Computed values

[non-spin-polarized r²SCAN+rVV10//rev-vdW-DF2] bond scission of adsorbed CH₂CHCH that gives CHCHCH* and H* on molybdenum (110) (remark: the same calculation in rev-vdW-DF2 missed its lab check; these minima needn't be the lowest): activation barrier of the forward step, referenced to the local minimum just before the saddle point = 0.350 eV, activation energy for the back reaction from the local minimum just after the saddle point = 0.730 eV
[non-spin-polarized r²SCAN+rVV10//rev-vdW-DF2] cleavage of Al(CH₃)₂F adsorbed on IrAl(110) into Al(CH₃)F and CH₃ surface species (remark: the same calculation in rev-vdW-DF2 missed its lab check; these minima needn't be the lowest): activation barrier of the forward step, referenced to the local minimum just before the saddle point = 0.185 eV, activation energy for the back reaction from the local minimum just after the saddle point = 0.297 eV
[non-spin-polarized r²SCAN+rVV10//rev-vdW-DF2 in VASP] splitting of CH₂* into CH* and H* on the Al₃Ti(110) facet (remark: the same calculation in rev-vdW-DF2 missed its lab check; these minima needn't be the lowest): activation barrier of the forward step, referenced to the local minimum just before the saddle point = 0.679 eV, activation energy for the back reaction from the local minimum just after the saddle point = 0.308 eV
[non-spin-polarized r²SCAN+rVV10//rev-vdW-DF2] reaction AlH2(EtCp)* → AlH(EtCp)* + H* on CoAl(110) (remark: the same calculation in rev-vdW-DF2 missed its lab check; these minima needn't be the lowest): activation barrier of the forward step, referenced to the local minimum just before the saddle point = 0.056 eV, activation energy for the back reaction from the local minimum just after the saddle point = 0.059 eV
[non-spin-polarized r²SCAN+rVV10//rev-vdW-DF2] reaction PhEt* → cyclo[C(CHCH3)CHCHCHCHCH]* + H* on Ru(10-11), PhEt: ethylbenzene (remark: the same calculation in rev-vdW-DF2 missed its lab check; these minima needn't be the lowest): activation barrier of the forward step, referenced to the local minimum just before the saddle point = 0.048 eV, activation energy for the back reaction from the local minimum just after the saddle point = 0.645 eV
[non-spin-polarized r²SCAN+rVV10//rev-vdW-DF2] the reaction chain-C6* → 2 CCC* on δ-Ni2Si(100), chain-C6: a chain of bare carbon atoms (remark: the same calculation in rev-vdW-DF2 missed its lab check; these minima needn't be the lowest): activation barrier of the forward step, referenced to the local minimum just before the saddle point = 0.791 eV, activation energy for the back reaction from the local minimum just after the saddle point = 0.845 eV
[non-spin-polarized r²SCAN+rVV10//rev-vdW-DF2] the reaction H2* → 2 H* on CoSi2(110) (remark: the same calculation in rev-vdW-DF2 missed its lab check; these minima needn't be the lowest): activation barrier of the forward step, referenced to the local minimum just before the saddle point = 0.194 eV, activation energy for the back reaction from the local minimum just after the saddle point = 0.434 eV
[non-spin-polarized r²SCAN+rVV10//rev-vdW-DF2] the reaction CH2CHCHCH2O* → CH2CHCHCHO* + H* on Ir(211) (remark: the same calculation in rev-vdW-DF2 missed its lab check; these minima needn't be the lowest): activation barrier of the forward step, referenced to the local minimum just before the saddle point = 0.552 eV, activation energy for the back reaction from the local minimum just after the saddle point = 0.666 eV
[non-spin-polarized r²SCAN+rVV10//rev-vdW-DF2] reaction CH3CHCH2* → CH2CHCH2* + H* on MnP-type RhSi(011) (remark: the same calculation in rev-vdW-DF2 missed its lab check; these minima needn't be the lowest): activation barrier of the forward step, referenced to the local minimum just before the saddle point = 0.217 eV, activation energy for the back reaction from the local minimum just after the saddle point = 0.396 eV
[non-spin-polarized r²SCAN+rVV10//rev-vdW-DF2] reaction CH3C(C)CH3* → CH3C(C)CH2* + H* on β-Mo2N(001) (remark: the same calculation in rev-vdW-DF2 missed its lab check; these minima needn't be the lowest): activation barrier of the forward step, referenced to the local minimum just before the saddle point = 0.735 eV, activation energy for the back reaction from the local minimum just after the saddle point = 0.787 eV
[non-spin-polarized r²SCAN+rVV10//rev-vdW-DF2] splitting of CH₃N(CH₃)CH₂CHN(CH₃)CH₃* into CH₃N(CH₃)CH₂CHN(CH₂)CH₃* and H* on the NiSi₂(111) facet (remark: the same calculation in rev-vdW-DF2 missed its lab check; these minima needn't be the lowest): activation barrier of the forward step, referenced to the local minimum just before the saddle point = 1.087 eV, activation energy for the back reaction from the local minimum just after the saddle point = 0.165 eV
[non-spin-polarized r²SCAN+rVV10//rev-vdW-DF2 in VASP] the reaction cyclo[CH(SiCl3)CHCHCHCH]* → cyclo[CH(SiCl2)CHCHCHCH]* + Cl* on C54-TiSi2(111) (remark: the same calculation in rev-vdW-DF2 missed its lab check; these minima needn't be the lowest): activation barrier of the forward step, referenced to the local minimum just before the saddle point = 1.009 eV, activation energy for the back reaction from the local minimum just after the saddle point = 1.080 eV
[non-spin-polarized r²SCAN+rVV10//rev-vdW-DF2 in VASP] the reaction SiH2I2* → SiHI2* + H* on tetragonal MoSi2(112) (remark: the same calculation in rev-vdW-DF2 missed its lab check; these minima needn't be the lowest): activation barrier of the forward step, referenced to the local minimum just before the saddle point = 0.211 eV, activation energy for the back reaction from the local minimum just after the saddle point = 1.115 eV
[non-spin-polarized r²SCAN+rVV10//rev-vdW-DF2] the reaction Me-amd* → CH3NC(CH2)NCH3* + H* on IrSi(011), Me-amd: N,N'-dimethylacetamidinate (remark: the same calculation in rev-vdW-DF2 missed its lab check; these minima needn't be the lowest): activation barrier of the forward step, referenced to the local minimum just before the saddle point = 0.548 eV, activation energy for the back reaction from the local minimum just after the saddle point = 0.529 eV
[non-spin-polarized r²SCAN+rVV10//rev-vdW-DF2 in VASP] splitting of SiClF* into SiCl* and F* on the Mo₃Si(110) facet (remark: the same calculation in rev-vdW-DF2 missed its lab check; these minima needn't be the lowest): activation barrier of the forward step, referenced to the local minimum just before the saddle point = 0.267 eV, activation energy for the back reaction from the local minimum just after the saddle point = 0.474 eV
[non-spin-polarized r²SCAN+rVV10//rev-vdW-DF2] splitting of SiBrCl₃* into SiBrCl₂* and Cl* on the TiSi(210) facet (remark: the same calculation in rev-vdW-DF2 missed its lab check; these minima needn't be the lowest): activation barrier of the forward step, referenced to the local minimum just before the saddle point = 0.404 eV, activation energy for the back reaction from the local minimum just after the saddle point = 1.374 eV